A neutral Fe vacancy (next to 4 B, 10 Fe and 1 Mn) in B4CoFe6Mn (Cmm2, No. 35) (36-atom supercell, referenced to the pure elements) was studied in DFT (r2SCAN), where its ΔE_f equals 2.15 eV.
Within GAM, Mo2O6W (1 0 0) (P42/mnm, No. 136) (7.4 Å thick) (remark: doubtful: it includes the strain energy of another functional's geometry) is found to have a surface energy γ of 1.11 J/m².
Within DFT (LDA), Bi2Se3 (0001) (R-3c, No. 167) (6.5 Å thick) is found to have an ionisation energy of 5.18 eV.
Within DFT (PBEsol), the (100) surface of LaRu2GeSi (I4mm) (8.5 Å film) is found to have a vacuum work function of 4.25 eV.
Ga incorporated on the In sublattice (site 1 of 2) in Al2In3P5 (C2, No. 5) (Ga doping level: 11.1%) was studied in hybrid DFT (HSE06), where its unit cell dimension a equals 12.72 Å, its cell length b equals 5.693 Å, its c-axis lattice parameter equals 8.993 Å, its doped-site bond distance d_avg, averaged over the 4 nearest neighbours equals 2.395 Å and its ΔV_atom/V_atom equals -1.474 %.
A neutral Cd vacancy (next to 1 S and 3 Se) in Cd3Mg2SSe4 (Imm2, No. 44) (cell size N_atoms = 30) was studied in DFT (r2SCAN), where its net μ_spin per cell equals 2 μ_B and its maximum spin magnetic moment on a single atom equals 0.341 μ_B.
Within hybrid DFT (HSE06), PtRh4Ta5 (1 0 1) (P4/mmm, No. 123) (5.6 Å thick) is found to have a vacuum work function of 4.23 eV.
Rh2SnTi (Immm, No. 71) was studied in DFT (r2SCAN), where its N(E) within ~0.4 eV of E_F equals 0.548 states/eV per atom, its arithmetic mean of the Voigt and Reuss shear moduli equals 78.29 GPa, its polycrystalline Young's modulus (Hill) equals 208.1 GPa, its ν (Hill average) equals 0.329, its longitudinal wave speed c_L in a polycrystal equals 5.549 km s⁻¹ and its isotropic aggregate V_S equals 2.803 km s⁻¹.